At the ωB97M-V/C-PCM//B3LYP-D4 level, Si–O bond cleavage in SiF3-OSiH3 (a cluster model of SiO2) by HF2⁻ in aqueous solution (3 further explicit waters, etchant at 1 mol/L, associative path) (remark: this method missed its lab check; in ωB97M-V/SMD it lies below a neighboring minimum, so is no barrier from that side) shows a ΔG‡(TS1) vs. separated reactants (Si–F formation + H transfer, 25 °C) of 25.2 kJ mol⁻¹ and a Gibbs free energy of TS3 (H transfer) relative to the separated reactants at 25 °C of -33.9 kJ mol⁻¹.
According to DD-PBE0 on HSE06 geometries, the vacancy-H pair (V_N–H_i) in AlN (charge -1, spin 1/2, about C1 symmetry) has a summed spin population Σρ(Al) of 0.69 electrons, a summed spin population Σρ(H) of 0.04 electrons and a summed spin population Σρ(N) of 0.28 electrons.
At the scalar-relativistic MP2 level, an isolated pair of neutral F and Fe atoms (lowest electronic state found, relative to the separate atoms) (remark: not checked against measurements) shows a pair interaction energy at an interatomic distance of 0.4 Å of 941.4 eV, a pair interaction energy at an interatomic distance of 0.45 Å of 652.1 eV, a pair interaction energy at an interatomic distance of 0.5 Å of 458.1 eV, a pair interaction energy at an interatomic distance of 0.6 Å of 238.4 eV, a pair interaction energy at an interatomic distance of 0.7 Å of 133.5 eV and a pair interaction energy at an interatomic distance of 0.8 Å of 79.05 eV.
According to HSE06-D3(BJ)//r2SCAN+rVV10, the reaction Al* + PMe3(g) → Al(PMe3)* at the added Al atom (originally bonded to 5 F) on defective α-AlF3(01-12) surface with one AlF3 added as an ad-unit (1.92 nm² cell) (remark: not checked against measurements; a state may be metastable) has a reaction energy for uptake of the ligand of -0.99 eV.
At the transition-state theory on r2SCAN+rVV10 level, the reaction O-H* + Ru(dmbd)(CO)3 → O-Ru(CO)3(dmbd·H)* (Ru(dmbd)(CO)3 = tricarbonyl(2,3-dimethylbutadiene)ruthenium) on hydroxylated monoclinic ZrO2(-111), with 4.5 bridging OH per nm² (1.33 nm² cell, gas at 10 Pa) (remark: this method missed its lab check on sticking probabilities; a higher saddle may lie on the way; a lower path may exist; with estimated vibrations) shows a log10(ν / s⁻¹) of the reaction out of the adsorbed state at 250 °C of 10.7 and a log10[k(250 °C)/s⁻¹] for the adsorbed precursor state reacting of -3.5.
At the ωB97X-D3(BJ) level, gaseous AlClI⁺ (singlet, cation of: chloroiodoaluminium) shows a q_Hirshfeld(Al) of 0.81 e, a q_Hirshfeld(Cl) of -0.01 e and a q_Hirshfeld(I) of 0.20 e.
At the DD-r2SCAN level, Co in an interstitial position (Co_i) in α-Al2O3 in R-3c (net spin 1 μB at charge 0 and 0 μB at charge -1) (remark: one charge is never the lowest (negative U)) shows a ΔQ (0/-1) of 7.51 amu^½ Å and a largest single-atom relaxation between charge states 0 and -1 of 0.75 Å.
According to DFT (LDA), polar orthorhombic (Pca21) HfO2 (clamped to the polar phase's (101) plane at -1% biaxial strain, in its own lowest orientation) (remark: not checked against measurements) has a pseudocubic lattice parameter, shortest axis of 4.928 Å, an intermediate-length cell edge in the pseudocubic setting of 4.992 Å and a long-axis lattice parameter of the pseudocubic cell of 5.182 Å.
At the r2SCAN+rVV10 on rescaled rev-vdW-DF2 geometries level, Ta in place of one Ru atom 2.3 Å below the stepped Ru(10-15) surface (remark: the same calculation in rev-vdW-DF2 missed its lab check on pure metals) shows a substitutional energy of Ta at the Ru site (μ_Ta and μ_Ru from the pure solids) of -1.24 eV and an impurity segregation energy, E(this site) − E(same site type 3.9 Å deep) of -0.31 eV.
At the optB88-vdW//r2SCAN+rVV10 level, the reaction Hf(NMe2)4 → C8H23HfN4* + H* (by C-H scission; Hf(NMe2)4 = tetrakis(dimethylamido)hafnium) at a full inhibitor layer of ethanethiol (bound by EtSH → C2H5S* + ½ H2; 6.1 per nm²) on bare (110) face of tungsten (1.48 nm² cell) (remark: not checked against measurements; the inhibitors move aside, over an unknown barrier) shows an E_TS relative to the separated reactants of 1.85 eV, an activation energy E_a referenced to the adsorbed state of 2.56 eV and a ΔE‡ shift of the TS level by the inhibitor (inhibited − uninhibited, best site on each) of 4.78 eV.
At the DFT-r2SCAN level, an O atom (bonded to 4 Ga; 3.12 Å from the defect) at an O vacancy (charge 0; the missing O was bonded to 2 Ga and 1 Zn; nearest metals Ga at 1.6 Å, Ga at 1.8 Å, Zn at 2.5 Å, Ga at 3.0 Å and Ga at 3.3 Å) in amorphous Ga-Zn mixed oxide with a molar Ga-to-Zn ratio of 5:1 (remark: such values missed their lab check; a learned potential made the glass) shows a C_Q(¹⁷O) of 3.26 MHz and an EFG tensor asymmetry of 0.32.
At the RPBE//r2SCAN+rVV10 level, the reaction IMe → C5H7N2* + H* (by C-H scission, on the surface's metal atoms; IMe = 1,3-dimethylimidazol-2-ylidene) on bare TiN(100) (1.16 nm² cell) (remark: not checked against measurements) shows an adsorbed-product state energy with respect to the isolated reactants of 0.16 eV.